Cr3C2 (Pnma): calculated and measured properties

### Band gap
| source | value | notes |
|---|---|---|
| PBEsol | 0.00 eV | calculated |
| LDA | 0.00 eV | calculated |
| rev-vdW-DF2 | 0.00 eV | calculated |
| r²SCAN | 0.00 eV | calculated |
| OFR2 | 0.00 eV | calculated |
| HSE06 | 0.00 eV | calculated |
| PBE | 0.00 eV | calculated |
| experiment | 0 eV | metallic, no gap |

### Cohesive energy
| source | value | notes |
|---|---|---|
| PBE | 5.73 eV/atom | calculated |
| r²SCAN+rVV10 | 5.37 eV/atom | calculated |
| RPA, on the r²SCAN structure | 5.13 eV/atom | calculated |
| r²SCAN | 5.14 eV/atom | calculated |
| experiment | 5.67 eV per atom | orthorhombic, atomization energy from thermochemical data at 298 K |

### Formation energy
| source | value | notes |
|---|---|---|
| BLYP | -0.006 eV/atom | calculated |
| revPBE+D3 | -0.171 eV/atom | calculated |
| HSEsol | 0.185 eV/atom | calculated |
| PBEsol | -0.21 eV/atom | calculated |
| revTPSS | -0.178 eV/atom | calculated |
| B3LYP | 0.287 eV/atom | calculated |
| PBE0 | 0.299 eV/atom | calculated |
| r²SCANh | 0.169 eV/atom | calculated |
| BEEF-vdW, with its ensemble's spread | -0.068 eV/atom | calculated |
| r²SCAN | -0.004 eV/atom | calculated |
| optB88-vdW | -0.142 eV/atom | calculated |
| LDA | -0.23 eV/atom | calculated |
| PBE | -0.115 eV/atom | calculated |
| RPA, on the r²SCAN structure | -0.11 eV/atom | calculated |
| experiment | -21.008 kcal/mol, or -0.1822 eV/atom | formation enthalpy, 298 K |
| experiment | -85.35 kJ/mol, or -0.1769 eV/atom | formation enthalpy |